Calculated properties

Formula	Space group	System	Method	Mean distance to the nearest neighbour [Å]	Distance between the film's outermost nuclei [Å]	Shortest distance between two atoms [Å]
TiPdSi2	Pmn21	(100) surface, 9.8 Å film	DFT-PBEsol	2.486	8.016	2.436
Fe2P-type Pt2Ge(10-10) slab	-	17.8 Å thick	DFT-PBE	2.508	15.98	2.391
Pd2CaSi2(100) slab	I4/mmm, No. 139	4.2 Å thick	DFT-PBEsol	2.487	2.250	2.376
NaBiS2 (sodium bismuth disulfide)	R-3m, No. 166	(11-20) slab, 4.0 Å thick	DFT-PBEsol	2.570	1.674	2.517
TiCrN2	P4/mmm	(110) surface, 4.2 Å film	DFT-PBEsol	1.966	2.287	1.948
BiSrBa(010) slab	Imm2, No. 44	8.0 Å thick	DFT-PBE	3.529	6.495	3.349
orthorhombic iridium monosilicide(001) slab	-	6.3 Å thick	DFT-PBEsol	2.372	5.258	2.363
rock-salt LaSb	Fm-3m	(110) surface, 11.4 Å film	DFT-PBEsol	3.179	9.210	3.108